Computed values

We ran PBEsol on HSE06 geometries on a V_Al center in corundum (Al₂O₃) (charge +2, spin 3/2, about C1 symmetry, nucleus: Al with 6 O at 1.82 to 2.00 Å, 3.49 Å from the atom with the most spin) (remark: a lower, rearranged state exists; the state is in doubt; the sign means little, as η is near 1) and found that its ²⁷Al CQ is -3.38 MHz.